{"formula": "C16H22O8", "sg": "P-1", "case": "at 3 GPa", "xc": "PET-OMat-S+D3(BJ) (machine-learned potential)", "lowest optical-branch frequency at the BZ center (negative for an imaginary mode) [cm^-1]": 78.24}
{"formula": "As2 Au1 Cs5", "sg": "R-3m, #166", "xc": "DFT (PBEsol)", "computed minimum direct band gap [eV]": 1.099}
{"formula": "Hf1 Pt1 Se6 Sn1", "sg": "P3m1, #156", "xc": "DFT-LDA", "remark": "doubtful: it includes the strain energy of another functional's geometry", "enthalpy of formation [eV per atom]": -0.67}
{"formula": "Rb2BaSiSe4", "sg": "I-42m", "xc": "SG4", "remark": "without LO-TO splitting", "top zone-centre optical mode [cm^-1]": 401}
{"formula": "I1 K1 Ni1 O6", "sg": "P312, #149", "case": "+2.4% uniaxial strain along [0001]", "xc": "r2SCAN meta-GGA", "volume per atom [Å^3/atom]": 14.6}
{"formula": "Ga1 Ni1 U1", "sg": "P-62m, #189", "xc": "PBEsol+SOC", "D(E) averaged from about 0.2 eV below to about 0.2 eV above EF [states/eV per atom]": 1.784, "largest single-site spin moment (m_max) [μ_B]": 1.476, "largest single-atom μ_orb (magnitude) [μ_B]": 1.457}
{"formula": "C10H14O4Pt", "sg": "P-1", "case": "at 3 GPa", "xc": "HSE06 hybrid DFT", "remark": "doubtful", "direction-averaged hole mass mh (harmonic mean) [m_0]": 1.356}
{"formula": "TaNbO5", "sg": "Pmc21", "xc": "HSE06 hybrid DFT", "computed minimum direct band gap [eV]": 3.988}
{"formula": "Ni2 Pu1 Si2", "sg": "I4/mmm, #139", "xc": "MACE-MPA-0 (machine-learned potential)", "enthalpy of formation [eV per atom]": -0.70}
{"formula": "Ba1 Mn1 O3", "sg": "P-3m1, #164", "xc": "r2SCAN meta-GGA", "remark": "not the ground state", "direction-averaged hole mass mh (harmonic mean) [m_0]": 1.654, "largest single-site spin moment (m_max) [μ_B]": 2.688, "measured": "Ba1 Mn1 O3 (hexagonal, P63/mmc): ordered moment = 3 μB (for Mn, 1.8 K)"}
{"formula": "C2 Ge1 Sc3", "sg": "P6_3/mmc, #194", "case": "-2.25% biaxial strain in the (11-20) plane, other dimensions held", "xc": "MACE-MPA-0 (machine-learned potential)", "elastic strain energy [meV/atom]": 13.94, "mean in-plane stress σ∥ (positive = tensile) [GPa]": -6.822}
{"formula": "MgBeGe2P4", "sg": "I-4", "xc": "DFT (PBEsol)", "ΘD (elastic) [K]": 447.8}
{"formula": "Hf2 Ir5 Mn1", "sg": "Amm2, #38", "xc": "vdW-DF-cx", "D(E) averaged from about 0.2 eV below to about 0.2 eV above EF [states/eV per atom]": 0.713, "spin polarization around the Fermi energy [%]": -0.27, "largest single-site spin moment (m_max) [μ_B]": 3.180}
{"formula": "In5AlAs6", "sg": "P3m1", "xc": "HSE06 hybrid DFT", "computed minimum direct band gap [eV]": 0.671}
{"formula": "Be8CoIrAl2", "sg": "P-4m2", "case": "+1% uniaxial strain along [100]", "xc": "DFT (PBEsol)", "direction-averaged hole mass mh (harmonic mean) [m_0]": 0.311, "elastic strain energy [meV/atom]": 1.123, "uniaxial stress (tension positive) [GPa]": 3.705}
{"formula": "Y2Pt4ZnGa3", "sg": "P-4m2", "case": "-3.6% uniaxial strain along [110]", "xc": "mBEEF", "volume per atom [Å^3/atom]": 17.6}